Simulation summary

Ba2InBiO (No. 11) by r2SCAN+rVV10 → n-type DOS effective mass 0.22 m0, effective DOS Nc (T = 300 K) 2.6e+18 cm^-3, ΔE to next CB 0.49 eV, effective mass of holes 0.50 m0, valence band DOS mass 1.3 m0, 300 K effective density of valence-band states NV 3.6e+19 cm^-3
Rb2TaOF5 (No. 107) by r²SCAN → n-type DOS effective mass 13 m0, effective DOS Nc (T = 300 K) 1.2e+21 cm^-3, ΔE to next CB 0.84 eV, effective mass of holes 39 m0, valence band DOS mass 41 m0, 300 K effective density of valence-band states NV 6.7e+21 cm^-3
SrMnInBr5 (No. 15) by r2SCAN+U+rVV10 → n-type DOS effective mass 3.5 m0, effective DOS Nc (T = 300 K) 1.6e+20 cm^-3, gap to the next-higher conduction band in the same spin channel 0.12 eV, effective mass of holes 4.8 m0, valence band DOS mass 4.6 m0, 300 K effective density of valence-band states NV 2.5e+20 cm^-3
K2CdFeF6 (No. 139) by r2SCAN+U → n-type DOS effective mass 0.52 m0, effective DOS Nc (T = 300 K) 9.5e+18 cm^-3, gap to the next-higher conduction band in the same spin channel 1.30 eV, valence band DOS mass 18 m0, 300 K effective density of valence-band states NV 1.9e+21 cm^-3, ΔE to next VB (same spin) 1.35 eV